- gas-phase dipolar dissociation e⁻ + TiF4(NH3) → TiF4⁻ + NH3⁺ + e⁻: r2SCAN-D4//ωB97X-D3(BJ) (remark: not checked against measurements) thermochemical reaction threshold ΔE(0 K) 9.55 eV